compound & theory & remark & formation energy (against CH4(g), H2O(g), SiH4(g) and H2(g)) [eV] \\
\hline
cyclo[C(CH3)(CHC(CH3)(O))OSi] adsorbed on Rh(100) & rev-vdW-DF2 & this method missed its lab check & 1.13 \\